First-principles data

| compound | case | theory | remark | ⁹⁹Tc HFC tensor principal component closest to zero [MHz] | middle-magnitude principal component of the technetium-99 hyperfine interaction [MHz] | largest-magnitude principal value of the ⁹⁹Tc hyperfine tensor [MHz] | core-polarization contribution to the ⁹⁹Tc isotropic hyperfine coupling [MHz] |
|---|---|---|---|---|---|---|---|
| B1 magnesium oxide | technetium substituting for magnesium, charge +3, spin 1, about D4h symmetry, nucleus: Tc with 6 O at 1.93 to 2.01 Å, part of the defect and with the most spin | hybrid DFT (HSE06) | transition-metal guests' couplings missed their lab check; the orbital term is left out, and may be large | -199 | -404 | -404 | -81.0 |